DFT results

a-InGaZnO (In:Ga:Zn = 3:2:1), Zn atom (neighbours O at 1.94, 2.00 and 2.09 Å; H at 1.53 Å; nearest metal Ga at 3.02 Å; 1.53 Å from the defect) at an O vacancy holding two H (charge 0; as two H on metals; the missing O was bonded to 1 In, 1 Ga and 1 Zn; nearest metals Ga at 1.8 Å, Zn at 1.9 Å, In at 2.2 Å, Ga at 3.2 Å and Ga at 3.5 Å); r2SCAN meta-GGA (remark: such values missed their lab check; a learned potential made the glass); electric quadrupole interaction constant C_Q(⁶⁷Zn): -31.5 MHz; asymmetry ηQ of the quadrupole coupling tensor: 0.79
rock-salt MgO, B–F defect pair (B_Mg–F_O), charge +2, atom: B with 3 O at 1.40 to 1.41 Å and 3 Mg at 2.44 Å, part of the defect; r2SCAN meta-GGA; ground-state Bader charge of B: 2.33 e
zircon-type ZrSiO₄, N substituting for O (N_O), total spin moment of 1 μB in the +4 charge state and 2 μB in the +3 charge state; HSE06 hybrid DFT (remark: it has rearranged away from the named sites; the same atoms are lower as another defect; one charge is never the lowest (negative U)); (4+/3+) level relative to the valence band maximum: 3.00 eV; (4+/3+) level's depth below the conduction band minimum: 3.46 eV
bond-breaking step that turns adsorbed Hf(NH)F₂ into adsorbed HfNF₂ plus hydrogen adatom on Hf/N-terminated HfN(100); optB88-vdW//rev-vdW-DF2 (remark: this method puts whole depositions too far uphill); ΔE of reaction with adsorbates at infinite separation: 0.02 eV
a-InGaZnO (In:Ga:Zn = 2:3:1), O atom (bonded to 2 Ga and 1 Zn; 2.65 Å from the defect) at an O vacancy (charge +2; the missing O was bonded to 1 In, 2 Ga and 1 Zn; nearest metals Zn at 2.2 Å, Ga at 2.3 Å, Ga at 2.3 Å, In at 2.5 Å and Ga at 3.3 Å); r2SCAN meta-GGA (remark: not checked against measurements; a learned potential made the glass; includes a lasting rearrangement of the glass; without the cell's charged background, about 0.2 eV higher per unit of positive charge; with the core hole its sign may differ); initial-state oxygen 1s core-electron binding energy minus its mean value in the film without defects: 0.62 eV; initial-state contribution to the O 1s binding energy shift, referenced to the same atom with no defect present: 0.52 eV
hexagonal ZrB₂ (P6/mmm, #191), Clᵢ diffusion; PBEsol on rescaled r2SCAN geometries (remark: not checked against measurements); migration energy for three-dimensional diffusion excluding zero-point energy: 1.02 eV; Em for 3D diffusion (incl. r2SCAN ZPE): 0.99 eV
4H-SiC, Cl–Mg defect pair (Cl_C–Mg_Si), 4H polytype, charge 0, C1 symmetry, atom: the defect's Mg, with 3 C and 1 Cl as neighbours; r2SCAN meta-GGA; highest local vibrational mode (LVM) frequency with only this atom allowed to move: 454 cm-1; Einstein wavenumber along the intermediate principal axis (all other atoms fixed): 444 cm-1; ν̃_E (softest axis, all other atoms fixed): 351 cm-1
SiH₂I₂* dissociation into SiHI₂* and H* on the Si-terminated (112) surface of tetragonal WSi₂ with 5.6 preadsorbed I atoms per nm², simulation cell of 1.24 nm² in the surface plane; optB88-vdW//rev-vdW-DF2 (remark: the same calculation in rev-vdW-DF2 missed its lab check on clean surfaces' barriers; the layer has a lower arrangement that the search missed; the barrier may be too high, as the path starts above the reactants' lowest state; the surface itself rearranges; the layer rearranges into a higher form than its reference, and a lower one may exist; may include a further rebuilding of the surface; a lower path, on which other bonds change too, may exist; it binds differently on the clean surface); transition-state destabilization relative to the clean surface, both energies referenced to the gas (positive = less stable): 2.29 eV
first-formed intermediate in the aqueous reaction of NH₂O⁻ with the SiGe model cluster SiH(GeH₃)₂-GeH₃ that breaks the silicon–germanium bond, 3 further explicit waters, etchant at 1 mol/L, associative path; at this point: adduct; ωB97M-V/SMD//B3LYP-D4; Si-Ge Wiberg bond order (bond to the leaving group): 0.94; IAO atomic charge at the Si centre: 0.46 e; partial charge on the leaving germanium from intrinsic atomic orbital analysis: 0.17 e; Si–O Wiberg index for the newly created bond: 0.39
non-crystalline Ga-Zn oxide of metal composition Ga:Zn = 1:5, O atom (bonded to 1 Ga and 2 Zn at 1.87 to 2.00 Å), pristine structure from quench run 5; LAK on r2SCAN geometries (remark: such values missed their lab check; a learned potential made the glass); NQCC C_Q for ¹⁷O: 4.82 MHz
monoclinic BiSbTe₃ (P2/m, #10), Re substituting for Bi (Re_Bi), ordered alloy, at the chemical-potential limit that minimizes the defect formation energy, μ_Re = -0.07 eV and μ_Bi = -0.34 eV referenced to the elements; r2SCAN+rVV10 with HSE06 band edges (remark: an unsure finite-size correction; not checked against measurements); ΔEf(q = +1) with the Fermi energy at the VBM: 1.54 eV; ΔEf(q = 0) with the Fermi energy at the VBM: 1.98 eV; ΔEf(q = -1) with the Fermi energy at the VBM: 2.56 eV; ΔEf(q = -2) with the Fermi energy at the VBM: 3.27 eV; formation energy with the Fermi level at midgap: 1.84 eV
O at the Σ5 CSL twist boundary on the (001) plane of fcc Al, solute in interstitial positions, 1.25 per nm² of boundary area; r2SCAN + Landauer transport (remark: this method missed its lab check on pure metals' clean boundaries; the solute changed the boundary's structure; may not be converged); increase in resistance-area product over the clean boundary: 0.044 fΩ m²; RA: 0.325 fΩ m²; 1 − T̄ (T̄ = mean electron transmission probability): 32.3 %; G/A (Landauer): 0.9922 ×10¹⁵ S/m²